Compound & Symmetry & Theory & Remark & Formation energy [eV/atom] \\
\hline
In2Ga2TeSe2S & Cm & vdW-DF3-opt1 & doubtful: it includes the strain energy of another functional's geometry & -0.5 \\
TaNbCuAl3 & R3m & LAK & doubtful: it includes the strain energy of another functional's geometry & -0.5 \\
CoZn2Al6 & P-62m & GGA-PBEsol & - & -0.1 \\
Ga2Al2P3As & P3m1 & PET-OMat-S (machine-learned potential) & - & -0.5 \\